Computed values

According to PBEsol, Ga5AlAs4Sb2 in P3m1 (+2.4% biaxial strain in the (0001) plane, other dimensions held) has a strain energy per atom of 12.38 meV atom⁻¹ and a direction-averaged in-plane stress σip (positive for tension) of 3.308 GPa.
At the PET-OMAD-S (machine-learned potential) level, CaCdNb4O12 in C2/m, No. 12 (uniaxial ε_[010] = -1.5%, ε⊥ = 0) shows a strain energy per atom of 2.346 meV atom⁻¹ and a longitudinal stress in uniaxial tension (+) or compression (−) of -3.935 GPa.
At the r²SCAN level, K2NiH4 in I4/mmm, No. 139 (applied [001]–[100] shear of +0.75%) shows a strain energy per atom of 0.027 meV atom⁻¹ and a τ of 0.065 GPa.
At the PBEsol level, pyrite-type PbO2 (uniaxial ε_[001] = +4.5%, ε⊥ = 0) shows a strain energy per atom of 15.98 meV atom⁻¹ and a longitudinal stress in uniaxial tension (+) or compression (−) of 8.565 GPa.
At the EAM (force field) level, bcc Fe in Im-3m (+3% biaxial strain in the (110) plane, other dimensions held) shows a strain energy per atom of 26.29 meV atom⁻¹ and a direction-averaged in-plane stress σip (positive for tension) of 11.05 GPa.
According to MEAM (force field), L12-ordered CoPt3 (uniaxially strained by -1% along [001]) has a strain energy per atom of 0.633 meV atom⁻¹ and a longitudinal stress in uniaxial tension (+) or compression (−) of -1.395 GPa.
At the GFN1-xTB (tight binding) level, BN in Fmm2, No. 42 (applied [100]–[010] shear of +4.5%) shows a strain energy per atom of 0.039 meV atom⁻¹ and a τ of 0.035 GPa.
According to r²SCAN, MgCdZn2O4 in R3m, No. 160 (uniaxially strained by +1% along [0001]) has a strain energy per atom of 0.705 meV atom⁻¹ and a longitudinal stress in uniaxial tension (+) or compression (−) of 1.822 GPa.
According to MACE-MPA-0 (machine-learned potential), Ga4Al2N3AsP2 in R3, No. 146 (+2.4% biaxial strain in (0001), no Poisson relaxation) has a strain energy per atom of 10.11 meV atom⁻¹ and a direction-averaged in-plane stress σip (positive for tension) of 4.128 GPa.
At the PBEsol level, weberite-type Ag2Te2O7 ((001) biaxial strain, ε = +1.5%) shows a strain energy per atom of 3.473 meV atom⁻¹ and a direction-averaged in-plane stress σip (positive for tension) of 3.101 GPa.
At the MACE-MPA-0 (machine-learned potential) level, Ta3Ni4 in I4/mmm, No. 139 (uniaxially strained by +1% along [100]) shows a strain energy per atom of 0.458 meV atom⁻¹ and a longitudinal stress in uniaxial tension (+) or compression (−) of 1.061 GPa.
According to r²SCAN, Pt6AgAu in P4/mmm, No. 123 ((001) biaxial strain, ε = +1.5%) (remark: doubtful) has a strain energy per atom of 4.043 meV atom⁻¹.
According to MACE-MPA-0 (machine-learned potential), Co6NiTa2V2 in P3m1 (-4.5% biaxial strain in the (0001) plane, other dimensions held) has a strain energy per atom of 94.80 meV atom⁻¹ and a direction-averaged in-plane stress σip (positive for tension) of -29.88 GPa.
According to r²SCAN, A15 Ti3Ir in Pm-3n (+0.75% uniaxial strain along [110]) has a strain energy per atom of -1.783 meV atom⁻¹ and a longitudinal stress in uniaxial tension (+) or compression (−) of -0.684 GPa.
At the WC level, LuSiO in R-3m, No. 166 (applied [11-20]–[1-100] shear of +1.12%) shows a strain energy per atom of 0.415 meV atom⁻¹ and a τ of 0.739 GPa.
According to MACE-MPA-0 (machine-learned potential), Sr2LuFeO6 in Fm-3m (+2% biaxial strain in the (001) plane, other dimensions held) (remark: not the ground state) has a strain energy per atom of 9.059 meV atom⁻¹ and a direction-averaged in-plane stress σip (positive for tension) of 5.212 GPa.
According to PBEsol, wolframite-type GaTaO4 in P2/c, No. 13 ((001) biaxial strain, ε = +2%) has a strain energy per atom of 9.028 meV atom⁻¹ and a direction-averaged in-plane stress σip (positive for tension) of 6.585 GPa.
According to MACE-MPA-0 (machine-learned potential), KLaSn2O6 in I-42m, No. 121 ((001) biaxial strain, ε = -1%) has a strain energy per atom of 2.115 meV atom⁻¹ and a direction-averaged in-plane stress σip (positive for tension) of -2.532 GPa.
According to MS-PBEl, ScRuZn5 in P4/mmm (-1.2% biaxial strain in the (001) plane) (remark: doubtful: the differences between the cells may be largely numerical noise or rounding) has a strain energy per atom of 0.467 meV atom⁻¹ and a direction-averaged in-plane stress σip (positive for tension) of -1.426 GPa.
At the r²SCAN+D3(BJ) level, YBrClI in P-1, No. 2 (uniaxially strained by -1% along [010]) shows a strain energy per atom of 0.494 meV atom⁻¹ and a longitudinal stress in uniaxial tension (+) or compression (−) of -0.519 GPa.
At the SevenNet-0 (machine-learned potential) level, Ni2Ag2In5Bi in P3m1 (+3% biaxial strain in the (0001) plane) shows a strain energy per atom of 8.732 meV atom⁻¹ and a direction-averaged in-plane stress σip (positive for tension) of 2.095 GPa.
According to PET-MAD-S 1.6 (machine-learned potential), TaV2Si6 in C222 (+3% biaxial strain in the (001) plane) has a strain energy per atom of 25.69 meV atom⁻¹ and a direction-averaged in-plane stress σip (positive for tension) of 9.709 GPa.
According to PBEsol, Na2BePbP2 in P3m1, No. 156 ((0001) biaxial strain, ε = -3%) has a strain energy per atom of 17.70 meV atom⁻¹ and a direction-averaged in-plane stress σip (positive for tension) of -4.394 GPa.
According to PET-MAD-S 1.6 (machine-learned potential), Al3BNP3 in Cm, No. 8 ((010) biaxial strain, ε = +2%) has a strain energy per atom of 9.044 meV atom⁻¹ and a direction-averaged in-plane stress σip (positive for tension) of 4.484 GPa.